[DFT-r2SCAN] SrScPt2Al (I-4m2): formation energy from the elements = -1.1 eV per atom